Simulation summary

PBEsol predicts that GaAl4As4Sb (Imm2) has a longitudinal wave velocity of the polycrystalline aggregate of 5.310 km s⁻¹, a transverse elastic wave velocity in the polycrystal of 2.994 km s⁻¹ and a θ$_{D}$ from elastic constants of 343.4 K.

PBEsol gives NbPtCu (No. 187) a V/N of 15 Å³ per atom.

r2SCAN gives PtCuAl$_{6}$ (No. 123) a V/N of 15 Å³ per atom.

r2SCAN+SOC gives SrScPt$_{2}$Zn (No. 119) a formation energy per atom of -0.9 eV per atom.

LAK gives YIrCoSi2 (I-4m2) a V/N of 16 Å³ per atom.

HSE06 predicts that BaSr$_{2}$ZnSi$_{2}$O$_{8}$ (No. 164) ((11-20)-plane biaxial strain: -2.25%, cell clamped out of plane) has a theoretical E$_{g}$ of 6.7 eV.

r2SCAN+SOC gives Cu$_{2}$ZnPbS$_{2}$Se$_{2}$ (No. 42) a formation energy per atom of -0.4 eV per atom.

r2SCAN+SOC predicts that MgSc2Hf (P4/mmm) has an electronic density of states near the Fermi level (within about 0.2 eV) of 0.872 states/eV per atom and an average Fermi velocity of 2.422 10⁵ m/s.

r2SCAN+SOC gives BaSrZn$_{2}$Sn$_{2}$ (No. 164) a formation energy per atom of -0.6 eV per atom.

r2SCAN predicts that Mg$_{4}$ZnS$_{3}$Se$_{2}$ (No. 160) (biaxially strained by +1% in the (0001) plane) has a static relative permittivity of 7.

PBEsol predicts that In6Bi2SbTe2Se (Cm) (remark: doubtful: the cell and its end members may not have kept one structure) has a mixing energy relative to In$_{6}$Sb$_{3}$Te$_{2}$Se and In$_{6}$Bi$_{3}$Te$_{2}$Se in the C2/m structure of -0.555 meV per atom.

LDA gives Cr3Si-type Nb$_{3}$Pt a Poisson's ratio (Voigt–Reuss–Hill average) of 0.336, a longitudinal wave velocity of the polycrystalline aggregate of 5.503 km s⁻¹, a transverse elastic wave velocity in the polycrystal of 2.737 km s⁻¹ and a θ$_{D}$ from elastic constants of 356.9 K.